surface obtained by adsorbing 9.3 HBr per nm² on the bare (111) face of bixbyite-structured Y2O3, 1.94 nm² cell by r2SCAN+rVV10 (remark: a rebuilt layer, which a real surface needn't reach; from a provisional projection) => mean Br-Y ICOHP (added Br bonded to 3 Y) -2.15 eV, mean Br-Y bond order ICOBI (added Br bonded to 3 Y) 0.34